r²SCAN gives a Ga atom (bonded to 4 O; 2.62 Å from the defect) at an O vacancy holding one H (charge -1; as H on metal; the missing O was bonded to 2 In and 1 Ga; nearest metals Ga at 1.7 Å, In at 1.8 Å, In at 2.2 Å, Ga at 3.3 Å and Zn at 3.5 Å) in amorphous InGaZnO4 (cooled at 3 K/ps) (remark: such values missed their lab check; a learned potential made the glass; it may ionize in a larger cell; metals trap two of the electrons, and in HSE06 such forms are almost never as stable as charge +1) a quadrupole coupling C_Q of ⁷¹Ga of -18.0 MHz and a field-gradient asymmetry η of 0.64.
RPBE//rev-vdW-DF2 predicts that the step c-[C(CH3)(SiCl)CHCHCHCH](ad) → c-[C(CH3)(Si)CHCHCHCH](ad) + Cl(ad) on the Si-terminated (011) facet of PtSi (b < a < c) (remark: the surface itself rearranges) has an activation barrier from the adsorbed reactant of 0.35 eV.